DFT results

Compound & Symmetry & Functional & Enthalpy of formation [eV atom⁻¹] \\
\hline
C40 WAl$_2$ & - & r2SCAN meta-GGA & -0.02 \\
Ni$_2$TeS$_3$ & R$\bar{3}$m & r2SCAN+rVV10 & -0.32 \\
MnAl$_3$Si$_2$As$_3$Se & R3m & HSE06 hybrid DFT & -0.51 \\
RuWO4 & Cmmm & r2SCAN+U & -1.68 \\
LiSc3S4 & R-3m & r2SCAN+rVV10 & -2.10 \\
ZrNbCN & P4/mmm & r2SCAN meta-GGA & -1.24 \\
thallium phosphide (TlP) & P2$_1$2$_1$2$_1$ & r2SCAN+rVV10 & 0.05 \\
Na2ScIn3Te6 & P-3m1 & r2SCAN+rVV10 & -0.84 \\